A Ga atom (bonded to 4 O; 3.98 Å from the defect) at an O vacancy holding one H (charge -1; as H on metal; the missing O was bonded to 1 In and 2 Ga; nearest metals Ga at 1.6 Å, In at 1.7 Å, Ga at 2.2 Å, Ga at 3.3 Å and In at 3.4 Å) in amorphous In-Ga oxide (In:Ga = 1:5) was studied in HSE06 on r2SCAN geometries (remark: such values missed their lab check; a learned potential made the glass; metals trap two of the electrons, and in HSE06 such forms are almost never as stable as charge +1; includes a lasting rearrangement of the glass), where its ⁷¹Ga C_Q equals -17.0 MHz.